DFT results

- CsRbLi2S2 in P4mm: SevenNet-l3i5 (machine-learned potential) Hill shear modulus 12.73 GPa, Hill-averaged Young's modulus 31.62 GPa, single-crystal elastic constant C11 44.63 GPa, single-crystal elastic constant C12 10.62 GPa, single-crystal elastic constant C13 14.42 GPa, single-crystal elastic constant C33 22.95 GPa